r2SCAN predicts that Mn2Rh2B (space group P4/mmm) has an E_f of -0.05 eV atom⁻¹. r2SCAN predicts that trigonal Cu2TbLiP2 (space group P-3m1) has an E_f of -0.92 eV atom⁻¹.